Computed values

crystal & case & functional & remark & result \\
\hline
reaction Ru(hfac)2(CO)2* + H* → Ru(hfac)(CO)2* + Hhfac* on Ru(0001) & Hhfac: hexafluoroacetylacetone (enol), hfac: hexafluoroacetylacetonate & harmonic transition-state theory on RPBE//rev-vdW-DF2 & only an estimate, as no saddle converged & log10 of the forward rate constant in s⁻¹ (200 °C, per site at unit coverages) 3.8; log10 of the forward rate constant in s⁻¹ (300 °C, per site at unit coverages) 5.9; log10 of the forward rate constant in s⁻¹ (400 °C, per site at unit coverages) 7.4; log10 of the backward rate constant in s⁻¹ (300 °C, per site at unit coverages) -3.6 \\
CH$_3$C(CH$_2$)(CH$_3$)N* → CH$_3$C(CH$_2$)CH$_3$* + N* on Mo(111) & - & harmonic transition-state theory on rev-vdW-DF2 & this method missed its lab check on barriers & log10 of the forward rate constant in s⁻¹ (200 °C) 9.0; log10 of the forward rate constant in s⁻¹ (300 °C) 9.8; log10 of the forward rate constant in s⁻¹ (400 °C) 10.3; log10 of the backward rate constant in s⁻¹ (300 °C, per site at unit coverages) 3.6 \\